Calculated properties

1. low-density a-InGaZnO₄ model with ρ = 5.53 g·cm⁻³, In atom (bonded to 5 O; to 4 O without the defect; 3.14 Å from the defect) at interstitial H (charge -1; as a hydroxyl; nearest metals In at 2.5 Å, Ga at 2.5 Å, Ga at 2.6 Å, Zn at 2.6 Å and In at 3.1 Å): LAK on r2SCAN geometries (remark: such values missed their lab check, which had only other elements; a learned potential made the glass; metals trap two of the electrons, and in HSE06 such forms are almost never as stable as charge +1; includes a lasting rearrangement of the glass) C_Q (e²qQ/h) of ¹¹⁵In -186 MHz